Simulation summary

CH2NH adsorbate on the aluminum-terminated (001) face of θ-CuAl2; RPBE//rev-vdW-DF2 (remark: the same calculation in rev-vdW-DF2 missed its lab check); adsorption energy (negative if bound) -1.89 eV; formation energy (against CH4(g), NH3(g) and H2(g)) 0.56 eV
the aqueous reaction H2O + Si(OH)2(SiH3)2 → Si(OH)3(SiH3) + SiH4, undissociated molecules at 1 mol/L in pure water, no explicit solvent; PBE0-D3(BJ)/SMD//B3LYP-D4 (remark: checked against only a few measurements); Gibbs energy of reaction at 25 °C -106.6 kJ/mol
SiO2(0001) (α-quartz, 9.7 geminal silanols/nm²), O atom (bonded to O and Si of the surface) of reacted atomic O (turned into HO2 (with OH from the slab, on Si)), at a coverage of 0.70/nm²; r2SCAN on r2SCAN+rVV10 geometries (remark: other products may be lower); Bader charge of O (ground state) -0.81 e
aqueous cleavage of the Si-O bond of Si(CH3)-O at a corner of the cage Si4O6, whose other corners bear H (a cluster model of a low-k organosilicate) by HF, 3 additional explicit water molecules, 1 M etchant, associative mechanism; ωB97M-V/C-PCM//B3LYP-D4 (remark: this method missed its lab check); Gibbs energy of the reactant complex relative to the separated reactants (25 °C) 37.5 kJ/mol; Gibbs energy of the first transition state relative to the separated reactants (Si-F forms and H transfer, 25 °C) 64.2 kJ/mol; Gibbs energy of the intermediate relative to the separated reactants (adduct, 25 °C) 66.6 kJ/mol; Gibbs energy of the product complex relative to the separated reactants (25 °C) -46.2 kJ/mol
α-gallium sesquioxide [R-3c], interstitial Si atom (Si_i); r2SCAN with HSE06 band edges (remark: a further charge may be stable; a lower state may be missing); highest stable charge 4 e; lowest stable charge 0.00 e
zinc monoxide (ZnO), S-for-O substitution neighboring a F-for-O substitution (S_O–F_O), net charge +1 e; r²SCAN; Bader charge of Zn (one atom 1.5 Å from the defect's centre) 1.20 e; Bader charge of Zn (one atom 2.4 Å from the defect's centre) 1.20 e; Bader charge of Zn (one atom 2.6 Å from the defect's centre) 1.29 e; Bader charge of Zn (one atom 2.7 Å from the defect's centre) 1.29 e; Bader charge of Zn (mean over 2 atoms 3.4 Å from the defect's centre) 1.19 e; Bader charge of O (mean over 2 atoms 3.6 Å from the defect's centre) -1.27 e
3C-carborundum [F-43m], Si vacancy (V_Si), 3C polytype, charge +1, spin 1/2, about C2v symmetry, nucleus: Si with 4 C at 1.85 to 1.90 Å, 1.85 Å from the atom with the most spin, mean of 6 alike; HSE06 (remark: a lower, rearranged state exists; the state is in doubt; may be spin-contaminated; the isotropic part lacks core polarization); isotropic ²⁹Si hyperfine coupling a 28.9 MHz; axial ²⁹Si hyperfine coupling b (A∥ = a + 2b) 0.89 MHz
free pair of neutral carbon and neon atoms, different orbitals for different spins, lowest state found; scalar-relativistic r2SCAN; expectation value of S² (0.3 Å apart) 2.00; expectation value of S² (0.35 Å apart) 2.00; expectation value of S² (0.4 Å apart) 2.00; expectation value of S² (0.45 Å apart) 2.00; expectation value of S² (0.5 Å apart) 2.00; expectation value of S² (0.6 Å apart) 2.00